Simulation summary

Compound	System	Method	Remark	Result
reaction Zn(C2H5)(hfac)* → Zn(hfac)* + C2H5* on Rh(111)	hfac: hexafluoroacetylacetonate	r²SCAN+rVV10//rev-vdW-DF2	the same calculation in rev-vdW-DF2 missed its lab check; the slab's lower magnetic state isn't used	forward activation barrier from the adsorbed reactant 0.12 eV; transition-state energy referenced to the vapour-phase reactant -3.26 eV
the reaction CN* → C* + N* on Si/Ti-terminated C54-TiSi2(131) (axes a < b < c)	-	optB88-vdW//rev-vdW-DF2	the same calculation in rev-vdW-DF2 missed its lab check	forward activation barrier from the adsorbed reactant 1.36 eV
*COOH → *CO₂ + *H over Mo(111)	-	RPBE//rev-vdW-DF2	-	forward activation barrier from the adsorbed reactant 0.55 eV
reaction Ru(acac)2(CO)2* → Ru(CH3C(O)CHC(CH2)O)(acac)(CO)2* + H* on Ru(0001) precovered with 1.9 acac per nm²	1.59 nm² cell, acac: acetylacetonate	RPBE//rev-vdW-DF2	the reactant is unbound in this method, so this means little	forward activation barrier from the adsorbed reactant 0.29 eV
the reaction CH3CCHCCH3* → CH3CCHCCH2* + H* on Al/Ni-terminated NiAl(110)	-	rev-vdW-DF2	this method missed its lab check	forward activation barrier from the adsorbed reactant 0.48 eV
*CH₂C(CH₂)OH → *CH₂C(CH₂)O + *H over Ir(111)	-	optB88-vdW//rev-vdW-DF2	the same calculation in rev-vdW-DF2 missed its lab check	forward activation barrier from the adsorbed reactant 0.48 eV
the reaction Al(CH3CH(CH2)CH3)3F* → Al(CH3CH(CH2)CH3)2F* + CH3CH(CH2)CH3* on Al-terminated γ-TiAl(110)	-	optB88-vdW//rev-vdW-DF2	the same calculation in rev-vdW-DF2 missed its lab check	forward activation barrier from the adsorbed reactant 0.74 eV
the reaction SiH3SiH* → SiH3* + SiH* on Si-terminated TaSi2(10-12)	-	r²SCAN+rVV10//rev-vdW-DF2	the same calculation in rev-vdW-DF2 missed its lab check	forward activation barrier from the adsorbed reactant 0.77 eV